Ba2Si3O8 (space group P21/c), (100) surface, 12.4 Å film
functional: rigid-ion Morse (force field)
E_surf: 0.72 J m-2

MgNi2Cu3(0001) slab (space group R-3m), 12.5 Å slab
functional: r2SCAN+rVV10
vacuum work function: 4.24 eV

CaAuIn2 (space group Cmcm)
functional: v2-sregTM
remark: doubtful
electronic density of states near the Fermi level (within about 0.2 eV): 0.327 states/eV per atom

Y2Se3(001) slab (space group Fddd), 12.1 Å slab
functional: SG4
electron affinity χ: 3.46 eV

ilmenite ZnSnO3, Ag_{Sn} defect, 1/8 substitution
functional: vdW-DF-C09
calculated HOMO-LUMO gap: 0.000 eV

MoP2 (space group Cmc21), (100) surface, 7.8 Å film
functional: PET-OMAD-S (machine-learned potential)
E_surf: 2.38 J m-2

Hf4AlC2Se (space group P-6m2)
functional: PBEsol
electronic density of states near the Fermi level (within about 0.4 eV): 0.245 states/eV per atom

Mg2YAu2(100) slab (space group I4/mmm), 4.0 Å slab
functional: WC
electronic density of states near the Fermi level (within about 0.2 eV): 0.704 states/eV per atom

Fe3Al4 (space group I4/mmm), (100) surface, 5.9 Å film
functional: MEAM (force field)
E_surf: 1.68 J m-2

LaPt2B2C(100) slab (space group I4/mmm), 5.8 Å slab
functional: PET-MAD-S 1.6 (machine-learned potential)
E_surf: 1.81 J m-2

Sr3IrN3 (space group P63/m), (0001) surface, 7.9 Å film
functional: PBEsol
electronic density of states near the Fermi level (within about 0.2 eV): 0.809 states/eV per atom

W6Mo (space group Fmmm), (100) surface, 7.9 Å film
functional: mBEEF
vacuum work function: 4.31 eV

GeAsSe, nanosheet
functional: r2SCAN
lattice parameter a: 3.853 Å
b-axis length: 6.928 Å
thickness d from the bottommost to the topmost atom: 3.457 Å

MnCuGa (space group P63/mmc)
functional: PBEsol
total magnetization of the cell: 34.15 Bohr magnetons
largest local magnetic moment (spin contribution): 2.925 Bohr magnetons

CaLaPdAu (space group F-43m), (110) surface, 7.6 Å film
functional: HSE06
electronic density of states near the Fermi level (within about 0.2 eV): 0.628 states/eV per atom

Zr10AlSn5 (space group C2), intermediate defect pair
functional: HSEsol
remark: doubtful: it includes the strain energy of another functional's geometry
pairwise interaction energy ΔE_int (positive = repulsive): 0.022 eV